| Compound | System | Theory | Remark | Result |
|---|---|---|---|---|
| monoclinic zirconium(IV) oxide | gold substituting for zirconium, charge -2, spin 1/2, about C1 symmetry, nucleus: O with 2 Zr at 2.00 to 2.09 Å and 1 Au at 2.08 Å, 2.08 Å from the atom with the most spin | HSE | - | isotropic ¹⁷O hyperfine coupling a -72.4 MHz; axial ¹⁷O hyperfine coupling b (A∥ = a + 2b) -17.6 MHz; quadrupole coupling eQVzz/h of ¹⁷O -3.64 MHz; field-gradient asymmetry η 0.21; net spin on the atom (in its Voronoi cell) 0.109 electrons; net s spin on the atom (in its PAW sphere) 0.009 electrons |
| ZnO(101̄0) (wurtzite), hydroxylated, with 3.0 terminal OH/nm², 3.0 bridging OH/nm² and 3.0 H₂O/nm² | O atom (in C2H3O2; bonded to C, and to Zn of the surface) of reacted acetic acid (split into C2H3O2 (on Zn) and H (on O)), at a coverage of 0.75/nm² | HSE06 ΔSCF on r2SCAN+rVV10 geometries | not checked against measurements; other products may be lower | core-level O 1s binding-energy shift (relative to O bonded to C in gaseous AcOH) -1.89 eV |
| aqueous conversion of [Pb(C2H4NO2)(OH)(H2O)] (distorted seesaw, singlet, ligand bound by 1 amine N and 1 carboxyl O) to [Pb(C2H4NO2)(OH)] (trigonal pyramidal, singlet, ligand bound by 1 amine N and 1 carboxyl O) | balanced by liquid water; ligand, in any protonation state: glycinate | r2SCAN-D4/SMD//B3LYP-D4 with no outer waters | not checked against measurements | standard Gibbs energy change at 25 °C -2.6 kJ/mol |
| bare CoSi2(111), ending in a Si-Co-Si trilayer | ordered monolayer of the amine C18H39N (R-NH2 → RNH2*, R = octadecyl), packing density 3.28 molecules/nm², 2 per supercell | rev-vdW-DF2 | not checked against measurements | reaction energy per molecule (from the uncoated surface and the gas, negative if favourable) -2.30 eV; reaction energy per area (from the uncoated surface and the gas, negative if favourable) -7.5 eV/nm²; work function of the uncoated surface 5.32 eV |